SiHCl$_{3}$ adsorbate on bixbyite Y$_{2}$O$_{3}$(111) bearing 3.1 bridging F per nm² from fluorination, adsorbed without dissociation, 0.52/nm² | RPBE-D3//r²SCAN+rVV10 (remark: not checked against measurements; at best metastable, as a reacted form is lower in r2SCAN+rVV10) | E$_{ads}$ (negative for stable adsorption): -1.25 eV
SiMe3Cl adsorbed on bare anatase TiO2(001), adsorbed without dissociation, 0.78/nm² | RPBE-D3//r²SCAN+rVV10 (remark: not checked against measurements; the real surface's reconstruction is left out; the surface is metastable, as it has a lower form; at best metastable, as a reacted form is lower in r2SCAN+rVV10) | E$_{ads}$ (negative for stable adsorption): -0.65 eV
SiHCl3 adsorbed on bare Al(111), coverage 0.91 per nm², intact | r²SCAN+rVV10 (remark: this method missed its lab check; partly dissociated, with a bond stretched by over 18%; at best metastable, as a reacted form is lower in r2SCAN+rVV10) | E$_{ads}$ (negative for stable adsorption): -0.69 eV
N$_{2}$H$_{4}$(ad) on an Ir(111) slab preloaded with 1.9 C5H4Et groups per nm², slab area 1.61 × 10⁻¹⁴ cm² per cell | r²SCAN+rVV10//rev-vdW-DF2 (remark: the same calculation in rev-vdW-DF2 missed its lab check on clean surfaces) | adsorption energy (negative values indicate binding): -1.49 eV
Al(CH3CH(CH2)CH3)2(acac) adsorbed on Al/Ru-terminated RuAl(110), acac: acetylacetonate | r²SCAN+rVV10//rev-vdW-DF2 (remark: the same calculation in rev-vdW-DF2 missed its lab check; the slab's lower magnetic state isn't used) | adsorption energy (negative values indicate binding): -2.91 eV | ΔE$_{form}$ (ref. Al(s), CH$_{4}$(g), H$_{2}$O(g), H$_{2}$(g)): 6.85 eV
SiH2(NEt2)2 adsorbed on Ge(100)-(2×1), with one H on each dimer atom, adsorbed without dissociation, 0.39/nm² | rev-vdW-DF2//r²SCAN+rVV10 (remark: not checked against measurements) | E$_{ads}$ (negative for stable adsorption): -0.56 eV
ZrCp(NMe2)3 adsorbed on bare GaN(10-10), adsorbed without dissociation, 0.55/nm² | RPBE-D3//r²SCAN+rVV10 (remark: not checked against measurements; partly dissociated, with a bond stretched by over 18%) | E$_{ads}$ (negative for stable adsorption): -3.33 eV
H2 adsorbed on Al-terminated γ-TiAl(110) precovered with 13.9 N per nm², 1.37 nm² cell | optB88-vdW//rev-vdW-DF2 (remark: the same calculation in rev-vdW-DF2 missed its lab check on clean surfaces; the surface itself rearranges; the layer rearranges into a lower form than its reference; an adsorbed state may be short-lived; the layer has a lower arrangement that the search missed; may include a further rebuilding of the surface) | adsorption energy (negative values indicate binding): -0.22 eV | change in adsorbate binding energy from the clean surface (positive = weakened, negative = strengthened): -0.16 eV